First-principles data

compound, symmetry, case, functional, remark, result, experiment
Ti2Co3CuIn2, Pn-3m, -, r²SCAN, -, density 8.19 g/cm³; energy above competing phases 42 meV/atom; cohesive energy 4.25 eV/atom; states at Fermi level 0.47 per eV per atom, -
Mo2C, P-31m, (21-31) slab, r²SCAN, -, work function 4.11 eV, Mo2C (phase not stated): work function 4.74 eV
Cr2CoGa, P-3m1, compare: mixture, DFT-LDA, -, volume in LDA 11.16 Å³ per atom; formation energy in LDA -0.085 eV per atom; largest moment on an atom in LDA 1.65 μB, -
wurtzite BP, P63mc, -, r²SCAN, -, bulk modulus 170 GPa, BP (F-43m): bulk modulus 172 GPa
Ca2NiCoN2, P42/mnm, -, r²SCAN, -, formation energy -0.73 eV/atom, -
HoMnPS, Cmc21, -, r²SCAN+rVV10, -, density 5.52 g/cm³; energy above competing phases 103 meV/atom, -
Zr4V3CrAs4, P4/mmm, -, r²SCAN, -, density 7.13 g/cm³; energy above competing phases 28 meV/atom; cohesive energy 5.24 eV/atom; states at Fermi level 0.52 per eV per atom, -
Fe6InRh5O18, P3, -, r²SCAN+U, -, formation energy -1.40 eV/atom, -
Al2VO4, Imma, -, HSE, -, volume 9.5 Å³/atom, -
MgVO2, C2/m, -, r²SCAN+U, -, formation energy -2.58 eV/atom, -
ZnFe4GaO8, R3m, -, r²SCAN+U, -, net magnetic moment 0.00 μB/atom, -
LaRhS3, Pnma, -, r²SCAN+rVV10, -, shear modulus 49 GPa; Young's modulus 127 GPa, -
Ni2Pd3H, I4/mmm, -, r²SCAN, -, density 10.51 g/cm³; cohesive energy 3.95 eV/atom; states at Fermi level 1.013 per eV per atom, -
Ca2CoAlO5, P21/c, -, r²SCAN+U, -, net magnetic moment 0.00 μB/atom, -
Li7AsO2, Fd-3m, -, r²SCAN, -, formation energy -1.38 eV/atom, -
NiPd2O3, Cm, -, r²SCAN+U, -, largest atomic moment 1.66 μB; magnetisation 0.02 T; size of the spin polarisation at Fermi level 17 %; lead of parallel spins over the best other order -85 meV per magnetic atom, -
CaGa5Si3, C2/m, non-spin-polarized, r²SCAN, -, density 4.33 g/cm³; cohesive energy 3.57 eV/atom; states at Fermi level 0.159 per eV per atom, -
Zn3TeO6, R3, -, "r²SCAN, harmonic", -, "lowest optical phonon at Γ (negative if imaginary) by r2SCAN 101 cm⁻¹; highest phonon at Γ without the LO shift by r2SCAN 697 cm⁻¹; lowest phonon among the waves that double the cell (negative if imaginary) by r2SCAN 70 cm⁻¹; most imaginary phonon (negative, or 0 if there is none) by r2SCAN 0 cm⁻¹; top of the phonon spectrum by r2SCAN 720 cm⁻¹; mean phonon frequency by r2SCAN 348 cm⁻¹", -
Ru3P4, P-1, -, r²SCAN+rVV10, -, density 7.27 g/cm³; energy above competing phases 62 meV/atom; cohesive energy 5.50 eV/atom; states at Fermi level 0.15 per eV per atom, -
Ca3Fe2B4C4AsP, Aea2, -, GGA-PBEsol, -, formation energy -0.48 eV/atom, -
ScMgAsTe, Pnma, -, r²SCAN+rVV10, -, calculated band gap 0.40 eV, -
MgFe3Ni4Sb4, P-43m, "u: 6.2, double counting: fixed, bands: r2scan, kelvin: 600", r²SCAN+DMFT at 600 K with U = 6.2 eV and a fixed double counting, -, "magnetic ions' share of the states at the poorer edge of the gap by DMFT, taken as 0 if there is no gap or a wide band sets it 0.00 %", -
MgZnTc2O6, R3, -, r²SCAN, -, bulk modulus 209 GPa, -
CuSbTe2, R-3m, -, HSE, -, calculated band gap 0.00 eV, -
Au2TaF3, C2/m, -, r²SCAN, -, density 10.48 g/cm³; energy above competing phases 138 meV/atom; cohesive energy 4.87 eV/atom; states at Fermi level 0.35 per eV per atom, -
MnNb2N3, Pca21, -, r²SCAN, -, volume 11.1 Å³/atom, -
DyZr3N2, R-3m, -, r²SCAN, 4f moments left out; the magnetic order is undecided, largest atomic moment 0.10 μB; magnetisation 0.03 T; size of the spin polarisation at Fermi level 3 %; lead of parallel spins over the best other order 1 meV per magnetic atom, -
HfO(CO3), P21/c, -, r²SCAN+rVV10, -, formation energy -2.55 eV/atom, -
HfAl3Si, Cm, -, r²SCAN, -, density 5.75 g/cm³; energy above competing phases 126 meV/atom; cohesive energy 4.59 eV/atom; states at Fermi level 0.31 per eV per atom, -
NbO-type ReN, -, -, r²SCAN, -, shear modulus 198.7 GPa; Young's modulus 511 GPa, -
Cu3HfO5, P21, -, r²SCAN, -, formation energy -1.74 eV/atom, -
Li2AgSnGe, Imma, non-spin-polarized, r²SCAN, -, density 5.47 g/cm³; cohesive energy 2.90 eV/atom; states at Fermi level 0.20 per eV per atom, -